Computed values

clean AlN(10-10) slab, surface Al atom (bonded to 3 N, and to I of the adsorbate; level with the adsorbate-free surface's top heavy atom) beside reacted SiH2I2 (split into H2ISi (on Al and N) and I (on Al)), θ = 1.08 nm⁻² by r2SCAN ΔSCF on r2SCAN+rVV10 geometries (remark: its lab check passed, but had no case like this; its calibration, in a metal, may not carry over; other products may be lower) -> core-level Al 2p3/2 binding energy (from the vacuum level of the adsorbate-free surface, calibrated to one measured line) 78.72 eV
adsorbate-free Al (111) facet, surface Al atom (bonded to 7 Al, and to O of the adsorbate; 0.3 Å above the adsorbate-free surface's top heavy atom) beside intact adsorbed RuO4, θ = 0.91 nm⁻² by r2SCAN ΔSCF on r2SCAN+rVV10 geometries (remark: its lab check passed, but had no case like this; at best metastable, as a reacted form is lower) -> core-level Al 2p3/2 binding energy (from the Fermi level, calibrated to one measured line) 72.73 eV, core-level Al 2p3/2 binding-energy shift (relative to the substrate's own line) 0.08 eV, initial-state part of the Al 2p3/2 shift (relative to the substrate's own line) -0.13 eV, final-state (screening) part of the Al 2p3/2 shift (relative to the substrate's own line) 0.21 eV
amorphous Al2O3 with 7.2 F atoms/nm², surface Al atom (bonded to 4 O and F, and to O of the adsorbate; 1.8 Å below the adsorbate-free surface's top heavy atom) beside intact adsorbed RuO4, θ = 0.90 nm⁻² by PBEsol ΔSCF on r2SCAN+rVV10 geometries (remark: its lab check passed, but had no case like this; one small patch, and a learned potential made the glass; the surface is metastable, as it has a lower form; its calibration, in a metal, may not carry over) -> core-level Al 2p3/2 binding energy (from the vacuum level of the adsorbate-free surface, calibrated to one measured line) 81.52 eV
α-quartz SiO2(0001) with a geminal silanol density of 9.7 nm⁻², Al atom (in C6H20AlN3; bonded to 3 N, and to O of the surface) of reacted Al(NMe2)3 (turned into C6H20AlN3 (with H2 from the slab, on O)), θ = 0.70 nm⁻² by r2SCAN ΔSCF on r2SCAN+rVV10 geometries (remark: its lab check passed, but had no case like this; its calibration, in a metal, may not carry over; other products may be lower) -> core-level Al 2p3/2 binding energy (from the vacuum level of the adsorbate-free surface, calibrated to one measured line) 80.21 eV